Calculated properties

ordered Hf₀.₅Zr₀.₅O₂ (space group Cmmm, #65), W substitutional on Hf; DFT (r2SCAN); Bader charge of the W atom (defect charge -3) 1.70 e